Simulation summary

At the vdW-DF-cx+U level, monoclinic magnesium zinc lead bromide MgZnPb2Br8 in C2/m, #12 (remark: doubtful: it includes the strain energy of another functional's geometry) shows an energy of mixing from MgPbBr4 and ZnPbBr4 in the P2/m structure of 0.809 meV/atom.